C17H16Cl2N2 (P-1, triclinic); r²SCAN+rVV10; formation enthalpy: -0.03 eV per atom
Au3Sb (Pnma); r2SCAN; formation enthalpy: 0.05 eV per atom
Sn4As3S (Amm2, orthorhombic); r2SCAN; formation enthalpy: -0.12 eV per atom
Ta4NiGe (P4/mcc, tetragonal); r2SCAN; formation enthalpy: -0.32 eV per atom
Ba3Sc2AmO9 (P-3m1, trigonal); r2SCAN; formation enthalpy: -3.19 eV per atom
Cu2Fe3Sb(PO4)6 (P1, triclinic); r²SCAN+U; formation enthalpy: -2.04 eV per atom
La3B4 (Immm); r2SCAN; formation enthalpy: -0.39 eV per atom
Ti2VC3 (Immm); r2SCAN; formation enthalpy: -0.83 eV per atom
RbKTl2I4 (P2/m, monoclinic); r²SCAN+rVV10; formation enthalpy: -1.19 eV per atom
In7Sn2Bi3 (P2/m, monoclinic); r²SCAN+rVV10; formation enthalpy: 0.08 eV per atom
TiTa5Nb2 (I4/mmm, tetragonal); r2SCAN; formation enthalpy: 0.03 eV per atom
La4RhSn (C2/c, monoclinic); r2SCAN; formation enthalpy: -0.61 eV per atom
CaLaIrCu (Amm2, orthorhombic); r2SCAN; formation enthalpy: -0.45 eV per atom
Ru5Ga6 (Immm); r2SCAN; formation enthalpy: -0.30 eV per atom
FrTl3Br4 (Cmmm, orthorhombic); r²SCAN+rVV10; formation enthalpy: -1.15 eV per atom
double perovskite Ba2ErRuO6; r2SCAN; formation enthalpy: -2.79 eV per atom